{"compound": "W6Fe7", "space_group": "R-3m", "system": "(10-11) surface, 4.0 Å film", "method": "EAM (force field)", "surface energy [J/m2]": 2.9}
{"compound": "Hg2SiS4", "space_group": "I-4", "system": "neutral silicon vacancy, vs. pure elements, 35 atoms/cell", "method": "PET-MAD-S 1.6 (machine-learned potential)", "formation energy [eV]": 4.2}
{"compound": "Ti3Ni4Ge2Si2", "space_group": "C2/m", "system": "neutral silicon vacancy, vs. pure elements, 33 atoms/cell", "method": "r2SCAN+rVV10", "formation energy [eV]": 3.3}
{"compound": "CdZn7O8", "space_group": "Pmm2", "system": "neutral oxygen vacancy (site 2 of 5), simulation box of 32 atoms", "method": "HSE06 hybrid DFT", "calculated widest gap near the Fermi level [eV]": 1.557, "calculated gap between filled and empty levels [eV]": 1.557}
{"compound": "Nb8Al", "space_group": "Fmmm", "method": "SG4", "density of states within about 0.4 eV of the Fermi level [states/eV per atom]": 1.075}
{"compound": "Cd2Zn2Se3Te(11-20)", "space_group": "R3m", "system": "film thickness 4.2 Å", "method": "HSE06 hybrid DFT", "calculated band gap [eV]": 2.9}
{"compound": "Cd5ZnS4Se2", "space_group": "Cm", "system": "neutral cadmium vacancy (site 4 of 5), simulation box of 24 atoms", "method": "HSE12", "calculated widest gap near the Fermi level [eV]": 1.706, "calculated gap between filled and empty levels [eV]": 0.000, "largest spin moment on one atom [μB]": 0.354}
{"compound": "Ti3GaO", "space_group": "Cmcm", "method": "DFT (PBEsol)", "density of states within about 0.4 eV of the Fermi level [states/eV per atom]": 0.658}